DFT results

m-HfO<sub>2</sub>, La<sub>Hf</sub>-Cu<sub>i</sub>, ground-state structure at each charge state q; DD-r²SCAN (remark: not checked against measurements); trace of the relaxation volume tensor for q = +1, E<sub>F</sub> at the VBM 20.7 Å^3; relaxation volume in charge state +1 with the Fermi level at the conduction band minimum 22.0 Å^3